Computed values

With r2SCAN+U, we obtain for monoclinic BaTmFe4O7 in #4 a number of electrons in occupied 5p states per Ba atom of 5.9, a Ba 5p-band center vs. VBM (occupied states) of -12.61 eV, a number of electrons in occupied 5d states per Tm atom of 1.2, a Tm 5d-band center vs. VBM (occupied states) of -4.38 eV, a number of electrons in occupied 3d states per Fe atom of 6.1 and a Fe 3d-band center vs. VBM (occupied states) of -4.26 eV.
With r2SCAN+rVV10, we obtain for monoclinic Ba4PSe2Br in #10 a number of electrons in occupied 5p states per Ba atom of 6.0, a Ba 5p-band center vs. VBM (occupied states) of -13.28 eV, a number of electrons in occupied 3p states per P atom of 5.0, a P 3p-band center vs. VBM (occupied states) of -0.53 eV, a number of electrons in occupied 4p states per Se atom of 5.5 and a Se 4p-band center vs. VBM (occupied states) of -2.31 eV.
Calculations on orthorhombic Ba2GaGe in #38 with r²SCAN yield a number of electrons in occupied 4s states per Ge atom of 1.6, an occupied Ge 4s band center relative to the Fermi level of -7.78 eV, a number of electrons in occupied 4p states per Ge atom of 3.7 and an occupied Ge 4p band center relative to the Fermi level of -1.61 eV.
With r²SCAN, we obtain for Na2LiMgH5 in Cmc21 a number of electrons in occupied 1s states per H atom of 1.6 and a H 1s-band center vs. VBM (occupied states) of -1.97 eV.
With r²SCAN, we obtain for orthorhombic Ni2InGa5 in #71 a number of electrons in occupied 4s states per Ga atom of 1.1, an occupied Ga 4s band center relative to the Fermi level of -6.61 eV, a number of electrons in occupied 4p states per Ga atom of 2.1 and an occupied Ga 4p band center relative to the Fermi level of -4.36 eV.
With r²SCAN, we obtain for trigonal Sr3Au4Zn2Al2 in #164 a number of electrons in occupied 5d states per Au atom of 9.8, an occupied Au 5d band center relative to the Fermi level of -5.06 eV, a number of electrons in occupied 3d states per Zn atom of 10, an occupied Zn 3d band center relative to the Fermi level of -7.62 eV, a number of electrons in occupied 3p states per Al atom of 2.3 and an occupied Al 3p band center relative to the Fermi level of -2.96 eV.
With r2SCAN+rVV10, we obtain for Sn2OF2 in P21/m a number of electrons in occupied 2p states per F atom of 5.6 and a F 2p-band center vs. VBM (occupied states) of -5.55 eV.
With r²SCAN, we obtain for Bi3TcO7 in P21 a number of electrons in occupied 6s states per Bi atom of 1.8, an occupied Bi 6s band center relative to the Fermi level of -9.24 eV, a number of electrons in occupied 6p states per Bi atom of 1.3, an occupied Bi 6p band center relative to the Fermi level of -4.88 eV, a number of electrons in occupied 4d states per Tc atom of 4.6 and an occupied Tc 4d band center relative to the Fermi level of -4.29 eV.
With r2SCAN+U+rVV10, we obtain for monoclinic Mn4(C2O4)(PO4)2·2H2O in #14 a number of electrons in occupied 3d states per Mn atom of 5.2, a Mn 3d-band center vs. VBM (occupied states) of -2.28 eV, a number of electrons in occupied 1s states per H atom of 0.4, a H 1s-band center vs. VBM (occupied states) of -8.29 eV, a number of electrons in occupied 2p states per C atom of 1.5 and a C 2p-band center vs. VBM (occupied states) of -6.84 eV.
With r²SCAN, we obtain for CsKTcO4 in P21/m a number of electrons in occupied 2p states per O atom of 4.8 and an O 2p-band center vs. VBM (occupied states) of -4.76 eV.
With r²SCAN, we obtain for monoclinic Au4Ga2Bi3 in #12 a number of electrons in occupied 6s states per Bi atom of 1.9, an occupied Bi 6s band center relative to the Fermi level of -10.91 eV, a number of electrons in occupied 6p states per Bi atom of 3.1 and an occupied Bi 6p band center relative to the Fermi level of -3.18 eV.
With r2SCAN+U, we obtain for rhombohedral Rb2Pu3TiO12 in #148 a number of electrons in occupied 3d states per Ti atom of 1.8, a Ti 3d-band center vs. VBM (occupied states) of -3.59 eV, a number of electrons in occupied 2p states per O atom of 4.5 and an O 2p-band center vs. VBM (occupied states) of -2.80 eV.